First-principles data

the HfO₂–Nb₃Sb interface was studied in DFT-r2SCAN (remark: a learned potential made the glass; this method failed a lab check: effective work function on HfO₂), where its effective work function of the metal on the dielectric equals 3.838 eV.
the HfO₂–crystalline NbTiC₂ interface, with 2 O/nm² at the interface was studied in DFT-r2SCAN (remark: a learned potential made the glass; this method failed its lab check), where its effective work function of the metal on the dielectric equals 5.394 eV.
Within DFT-r2SCAN, the Al₂O₃–crystalline Mo₃WN₄ interface, with 2 O/nm² at the interface (remark: a learned potential made the glass; this method failed its lab check) is found to have an effective work function of the metal on the dielectric of 4.390 eV.
the HfO₂–crystalline Nb₃WC₄ interface, with 4.5 O/nm² at the interface was studied in DFT-r2SCAN (remark: a learned potential made the glass; this method failed its lab check), where its effective work function of the metal on the dielectric equals 4.011 eV.
the Al₂O₃–Cu₃Ti interface was studied in DFT-r2SCAN (remark: a learned potential made the glass; this method failed a lab check: effective work function on HfO₂), where its effective work function of the metal on the dielectric equals 3.808 eV.
Within DFT-r2SCAN, the HfO₂–GaTa interface (remark: a learned potential made the glass; this method failed a lab check: effective work function on HfO₂) is found to have an effective work function of the metal on the dielectric of 3.867 eV.
Within DFT-r2SCAN, the HfSiO₄–crystalline W₃TiN₄ interface, with 2 O/nm² at the interface (remark: a learned potential made the glass; this method failed its lab check) is found to have an effective work function of the metal on the dielectric of 4.485 eV.
largely disordered LaMg on amorphous Al2O3 with 4.5 O/nm² between them was studied in DFT-r2SCAN (remark: a learned potential made the glass; this method failed its lab check), where its effective work function of the metal on the dielectric equals 3.073 eV.
Within DFT-r2SCAN, crystalline Pt3Ag on amorphous Al2O3 with 2 O/nm² between them (remark: a learned potential made the glass; this method failed its lab check) is found to have an effective work function of the metal on the dielectric of 5.841 eV.
the Al₂O₃–Ag₃Ru interface was studied in DFT-r2SCAN (remark: a learned potential made the glass; this method failed a lab check: effective work function on HfO₂), where its effective work function of the metal on the dielectric equals 4.200 eV.
CuIr on amorphous SiO2 was studied in DFT-r2SCAN (remark: a learned potential made the glass), where its effective work function of the metal on the dielectric equals 4.227 eV, its separated-electrode WF equals 4.398 eV and its unrelaxed work of separation equals 0.724 J/m^2.
Within DFT-r2SCAN, the Al₂O₃–crystalline OsTa interface, with 2 O/nm² at the interface (remark: a learned potential made the glass; this method failed its lab check) is found to have an effective work function of the metal on the dielectric of 4.343 eV.
Within DFT-r2SCAN, the ZrO₂–crystalline Mo₃TaC₄ interface, with 7 O/nm² at the interface (remark: a learned potential made the glass; this method failed its lab check) is found to have an effective work function of the metal on the dielectric of 4.390 eV.
the Al₂O₃–Nb₃Lu interface was studied in DFT-r2SCAN (remark: a learned potential made the glass; this method failed a lab check: effective work function on HfO₂), where its effective work function of the metal on the dielectric equals 3.477 eV.
the Al₂O₃–crystalline V₃ZrN₄ interface, with 2 O/nm² at the interface was studied in DFT-r2SCAN (remark: a learned potential made the glass; this method failed its lab check), where its effective work function of the metal on the dielectric equals 4.288 eV.
the ZrO₂–crystalline Ta₃NbC₄ interface was studied in DFT-r2SCAN (remark: a learned potential made the glass; this method failed its lab check), where its effective work function of the metal on the dielectric equals 3.975 eV.